DFT-HSE06 predicts that tetragonal IrCrTa$_{2}$ [P4/mmm] (4 GPa) (remark: without LO-TO splitting) has an ω$_{max}$(Γ) of 303 1/cm. optB88-vdW gives tetragonal BiRh$_{2}$Zr$_{2}$Sb [P$\bar{4}$m2] a calculated bandgap energy of 1.1 eV. r2SCAN+rVV10 predicts that tetragonal Zn$_{4}$MgSSe$_{4}$ [I$\bar{4}$m2] has an enthalpy of formation of -1.0 eV atom⁻¹. DFT-PBEsol gives GaTa$_{2}$C MAX phase a calculated bandgap energy of 0.0 eV. DFT-PBEsol predicts that triclinic KBiIn2I5Cl [P1] has a direction-averaged hole mass m$_{h}$ (harmonic mean) of 1.966 m0, a Hill shear modulus of 1.88 GPa, a polycrystalline Young's modulus (Hill) of 5.34 GPa, a Voigt-Reuss-Hill Poisson ratio ν$_{VRH}$ of 0.420 and an aggregate compressional wave velocity V$_{P}$ of 1.749 km s⁻¹. DFT-PBEsol predicts that monoclinic La$_{6}$Te$_{4}$SO [C2/m] (8 GPa) has a wavenumber of the lowest-lying optical phonon at the Brillouin zone centre (negative if imaginary) of 54.16 1/cm. HSEsol gives tetragonal In$_{2}$Mg$_{3}$AgLa [P$\bar{4}$m2] a B$_{0}$ of 53 GPa. SevenNet-0 (machine-learned potential) gives cubic SnAgTa$_{6}$ [Pm$\bar{3}$] a wavenumber of the lowest-lying optical phonon at the Brillouin zone centre (negative if imaginary) of 92.20 1/cm. DFT (LDA) gives tetragonal GaNi$_{2}$Co [P4/mmm] an electronic density of states near the Fermi level (within about 0.2 eV) of 1.239 states/eV per atom, a mean Fermi velocity ⟨v$_{F}$⟩ of 1.882 10⁵ m/s, a spin polarisation near the Fermi level of -70.97 % and a largest on-site spin moment of 1.222 μ_B. r2SCAN+SOC gives monoclinic AlIn$_{3}$Sb$_{4}$ [Pm] a calculated lowest direct bandgap of 0.258 eV. When SiO2 (quartz, P3121) is measured, the band gap is 9.0 eV (approximate). LAK predicts that low cristobalite (silica) has a calculated bandgap energy of 5.9 eV. DFT-HSE06 gives tetragonal Zn$_{2}$SSe [P$\bar{4}$m2] a volume per atom of 22 A^3/atom. HSE06+BSE predicts that GaAsS4 [I-4, #82] (at 1.5 GPa) has a binding energy of the lowest Q = 0 exciton of 0.515 eV and a refractive index at 589 nm including excitonic effects of 2.688. DFT-PBEsol predicts that monoclinic CaK$_{2}$IBr$_{3}$ [Cm] (uniaxial strain ε = +1% along [010]) has an ε(0) of 8. PBEsol+D3(BJ) predicts that orthorhombic Zn$_{3}$Hg$_{2}$CdTe$_{6}$ [Pmm2] (remark: doubtful: it includes the strain energy of another functional's geometry) has an enthalpy of formation of -0.2 eV atom⁻¹. DFT-HSE06 predicts that tetragonal ThCs$_{2}$Br$_{5}$I [I4mm] (uniaxial strain ε = +0.8% along [100]) has a c lattice constant of 11.73 Å, a mass per unit volume of 4.273 g cm⁻³, a mean distance to the closest neighbouring atom of 3.139 Å, a shortest center-to-vertex distance in the Cs coordination polyhedron of 4.097 Å, a distance from cesium to the furthest atom in its first coordination sphere of 4.171 Å and an average Poisson strain of -0.176 %. Measurements on HfLi2N2 (P-3m1) find a = 3.253, c = 5.457 Å (hexagonal). DFT-r2SCAN gives trigonal HfLi$_{2}$N$_{2}$ [P$\bar{3}$m1] an a-axis lattice constant of 3.235 Å, a c lattice constant of 5.421 Å, a mass per unit volume of 7.447 g cm⁻³ and a mean distance to the closest neighbouring atom of 2.096 Å. PET-MAD-S 1.6 (machine-learned potential) predicts that trigonal Mg$_{2}$SrP$_{2}$O$_{8}$ [P$\bar{3}$] (remark: without LO-TO splitting) has an ω$_{max}$(Γ) of 1171 1/cm. DFT-HSE06 gives hexagonal SnPtLa [P$\bar{6}$m2] (biaxially strained by -3.6% in the (11$\bar{2}$0) plane, cell otherwise fixed) (remark: without LO-TO splitting) an ω$_{max}$(Γ) of 199 1/cm. DFT (LDA) predicts that monoclinic Bi$_{2}$Fe$_{2}$O$_{7}$ [C2/m] has a net magnetization of 0.5 μ_B/atom. DFT-r2SCAN predicts that monoclinic Ir$_{3}$Ru$_{2}$NiSc$_{6}$ [C2/m] has an a-axis lattice constant of 9.018 Å, a b-axis length of 6.418 Å, a c lattice constant of 7.133 Å, a mass per unit volume of 9.398 g cm⁻³, a mean distance to the closest neighbouring atom of 2.760 Å and a conventional unit-cell parameter β of 108.6 degrees. MACE-MPA-0 (machine-learned potential) gives monoclinic Ta$_{6}$O [C2/m] (20 GPa) a volume per atom of 16 A^3/atom. DFT-HSE06 predicts that tetragonal In$_{2}$Mn [P4/mmm] has a wavenumber of the lowest-lying optical phonon at the Brillouin zone centre (negative if imaginary) of 42.30 1/cm. DFT-HSE06 predicts that trigonal K$_{2}$CsI$_{3}$ [P$\bar{3}$m1] has a volume per atom of 50 A^3/atom.